{"compound": "KAuF6", "space_group": "R-3", "method": "BEEF-vdW", "elastic Debye temperature [K]": 192.1}
{"compound": "NbNi2Zn", "space_group": "P4/mmm", "method": "DFT (PBEsol)", "elastic Debye temperature [K]": 414.7}
{"compound": "monoclinic VRh", "space_group": "P2/m", "method": "HISS", "elastic Debye temperature [K]": 494.4}
{"compound": "orthorhombic SrSbO2Cl", "space_group": "Cmcm", "method": "GAM", "elastic Debye temperature [K]": 240.2}
{"compound": "delta′-NbN", "space_group": "P63/mmc", "system": "at 5 GPa", "measured": "NbN (phase not stated) at ambient pressure: Debye temperature 309 K", "method": "DFT (PBEsol)", "elastic Debye temperature [K]": 766.6}
{"compound": "W2Mo4RuIr", "space_group": "Pmmm", "method": "DFT (PBEsol)", "elastic Debye temperature [K]": 396.5}
{"compound": "monoclinic K3AgBr3I", "space_group": "Cm", "method": "hybrid DFT (HSE06)", "elastic Debye temperature [K]": 137.7}
{"compound": "Co4RuWSi4", "space_group": "Cmmm", "method": "MACE-MPA-0 (machine-learned potential)", "elastic Debye temperature [K]": 303.6}
{"compound": "tetragonal CaHfCu2", "space_group": "P4/mmm", "method": "DFT (PBEsol)", "elastic Debye temperature [K]": 270.6}
{"compound": "TiV3", "space_group": "P4/mmm", "method": "DFT (PBEsol)", "elastic Debye temperature [K]": 320.5}
{"compound": "monoclinic Be2ZnCdS4", "space_group": "Pm", "method": "optPBE-vdW", "elastic Debye temperature [K]": 400.7}
{"compound": "trigonal Cd2Zn2S3Se", "space_group": "P3m1", "method": "DFT (PBEsol)", "elastic Debye temperature [K]": 246.2}
{"compound": "monoclinic La3NOS2", "space_group": "C2/m", "method": "DFT (PBEsol)", "elastic Debye temperature [K]": 302.0}
{"compound": "tetragonal TiRuNi2", "space_group": "P4/mmm", "method": "DFT (PBEsol)", "elastic Debye temperature [K]": 491.9}
{"compound": "Cd3Zn4S6Se", "space_group": "R3m", "method": "DFT (PBEsol)", "elastic Debye temperature [K]": 272.1}
{"compound": "orthorhombic CsRbPdH4", "space_group": "Pmmm", "method": "DFT (PBEsol)", "elastic Debye temperature [K]": 178.4}
{"compound": "Sr4As2HBr", "space_group": "R-3m", "method": "DFT (PBEsol)", "elastic Debye temperature [K]": 212.4}
{"compound": "monoclinic Sr4MnPdO6", "space_group": "C2/m", "method": "hybrid DFT (HSE06)", "remark": "doubtful", "elastic Debye temperature [K]": 420.9}
{"compound": "ZrTiV10", "space_group": "C2/m", "method": "PET-OMat-S (machine-learned potential)", "elastic Debye temperature [K]": 234.4}
{"compound": "In2Ga2AlAs5", "space_group": "Imm2", "method": "DFT (PBEsol)", "elastic Debye temperature [K]": 294.1}
{"compound": "orthorhombic SrCu2GaSn", "space_group": "Imm2", "method": "DFT (PBEsol)", "elastic Debye temperature [K]": 264.8}
{"compound": "Co6CuRuAl4", "space_group": "I4mm", "method": "PET-OMat-S (machine-learned potential)", "elastic Debye temperature [K]": 453.4}
{"compound": "tetragonal LiHf2Ti", "space_group": "P4/mmm", "method": "DFT (PBEsol)", "elastic Debye temperature [K]": 250.1}
{"compound": "tetragonal SrSiN2", "space_group": "I-42d", "method": "DFT (PBEsol)", "elastic Debye temperature [K]": 557.7}